Computed values

Ga₃Sr₃SbSi₂O₁₄ (space group P321, No. 150) by DFT-HSE06 -> calculated band gap Eg 5.51 eV
Ba₃NBr₃ (space group C2/m, No. 12) by DFT-HSE06 -> calculated band gap Eg 2.52 eV
Mn₃MgO₇ (space group R-3, No. 148) by DFT-HSE06 -> calculated band gap Eg 3.62 eV
SnBa₂Sb₂ (space group Immm, No. 71) by r²SCAN+rVV10 -> calculated band gap Eg 0.00 eV
AuSc₂YC (space group P4/mmm, No. 123) by DFT-r2SCAN -> calculated band gap Eg 0.00 eV
RuRb₄O₄ (space group C2/m, No. 12) by DFT-r2SCAN -> calculated band gap Eg 0.73 eV
Mg2CoIrAs2 (space group Ibam) by DFT-HSE06 -> calculated band gap Eg 0.00 eV
CuTi₂ (space group Cmcm, No. 63) by DFT-r2SCAN -> calculated band gap Eg 0.00 eV
Sn₃Li₄Se₈ (space group R-3m, No. 166) by DFT-HSE06 -> calculated band gap Eg 1.10 eV
Cr2O3 (space group R-3c) by r²SCAN+U -> calculated band gap Eg 3.03 eV [measured: band gap 3.4 eV]
Ba2GeS5 (space group Cm) by DFT-HSE06 -> calculated band gap Eg 2.51 eV
InPdPt₂ (space group I-4m2, No. 119) by DFT-r2SCAN -> calculated band gap Eg 0.00 eV
Pd₄Cu₃AgO₁₂ (space group Im-3, No. 204) by DFT-HSE06 -> calculated band gap Eg 0.00 eV
Pd₅Y₄Ca (space group P4/mmm, No. 123) by DFT-r2SCAN -> calculated band gap Eg 0.00 eV
Pt₃NiCaB (space group Cmmm, No. 65) by DFT-r2SCAN -> calculated band gap Eg 0.00 eV
C₈H₁₂CaN₂O₈ (space group P2₁/c, No. 14) by DFT-HSE06 -> calculated band gap Eg 5.81 eV